compound & system & theory & Al–N distance to the 6 nearest N neighbors [Å] & k$_{stretch}$(Al–N) for the 6 nearest N atoms [eV/Å²] \\
\hline
beta-trisilicon tetranitride & Al at an interstitial site (Al$_{\mathrm{i}}$), in the q = +3 charge state & r²SCAN & 2.27 & -1.8 \\